First-principles data

bare C54-phase TiSi2(001), surface Ti atom (bonded to 8 Si, and to Cl of the adsorbate; 0.1 Å above the adsorbate-free surface's top heavy atom; one of 4 alike) beside reacted GeCl4 (split into Ge (on Si) and 4 × Cl (on Ti)), coverage 0.64 × 10¹⁴ cm⁻² by PBEsol ΔSCF on r2SCAN+rVV10 geometries (remark: its lab check passed, but had no case like this; the thin slab distorts; the surface is metastable, as it has a lower form; its calibration, in a metal, may not carry over; other products may be lower) -> Ti 2p3/2 core-level binding energy (CLBE, Fermi-level reference, aligned to one measured peak) 454.17 eV
bare Ti(0001) surface, surface Ti atom (bonded to H and 9 Ti; level with the adsorbate-free surface's top heavy atom; one of 2 alike) beside the adsorbed product of the step H2O → OH* + H* (H2O dissociates at a bond to H), coverage 0.84 × 10¹⁴ cm⁻² by r2SCAN ΔSCF on r2SCAN+rVV10 geometries (remark: its lab check passed, but had no case like this; the product may have lower forms) -> Ti 2p3/2 core-level binding energy (CLBE, Fermi-level reference, aligned to one measured peak) 453.73 eV, XPS chemical shift of Ti 2p3/2 from the substrate component 0.00 eV, initial-state Ti 2p3/2 chemical shift referenced to the substrate signal 0.15 eV, Ti 2p3/2 XPS shift due to final-state effects, measured from the substrate's own peak -0.15 eV